Calculated properties

Q: What does HSE06+D3(BJ) give for alpha-BeI2 (Ibam)?
A: The theoretical band-gap energy is 4.85 eV.

Q: What does PBEsol give for TaVB4 (Immm)?
A: The wavenumber of the lowest-lying optical phonon at the Brillouin zone centre (negative if imaginary) is 187.7 cm^-1, the λe-ph is 0.497 and the electron mean free path at 300 K is 6.373 nm.

Q: What does r²SCAN give for Li2TiTeO6 (R3)?
A: The hole eff. mass (directional harmonic avg.) is 3.330 m₀ and the maximum zone-centre phonon frequency ω_max of the modelled cell is 699.3 cm^-1.

Q: What does rVV10 give for W2SeS2Te (Cm)?
A: The average electron effective mass is 0.48 m₀.

Task: estimate the PET-MAD-S 1.6+D3(BJ) (machine-learned potential) result for Cd2SSe (Pmm2).
Answer: directionally averaged lattice thermal conductivity κL at 300 K 4.943 W m-1 K-1 and direction-averaged lattice contribution to the thermal conductivity at 300 K with every element isotopically pure 5.055 W m-1 K-1

Task: estimate the LDA result for Mg2NiZn (Fm-3m) (remark: without LO-TO splitting).
Answer: highest optical phonon frequency at Γ 297 cm^-1

Q: What does MS2 give for KSrCO3F (P-6m2)?
A: The average electron effective mass is 0.61 m₀.

Q: What does r²SCAN give for In3GaAs3Sb (Pm) (-0.75% uniaxial strain along [001])?
A: The strain energy is 0.401 meV atom⁻¹ and the applied uniaxial stress (σ > 0 for tension) is -0.596 GPa.

Task: estimate the PET-MAD-S 1.6+D3(BJ) (machine-learned potential) result for BeZnTe2 (Pmn21).
Answer: K0 52 GPa

Task: estimate the PET-OMAD-S (machine-learned potential) result for LiSnAs (R-3m) (-1% biaxial strain in the (10-10) plane).
Answer: wavenumber of the lowest-lying optical phonon at the Brillouin zone centre (negative if imaginary) 64.86 cm^-1

Q: What does CHGNet 0.3.0 (machine-learned potential) give for Ta2Co3Cu (R-3m) (+4.5% shear strain between [0001] and [1-100])?
A: The wavenumber of the lowest-lying optical phonon at the Brillouin zone centre (negative if imaginary) is -77.92 cm^-1.

Task: estimate the LDA result for HfZrO4 (Cmmm) (at 9 GPa).
Answer: theoretical band-gap energy 3.81 eV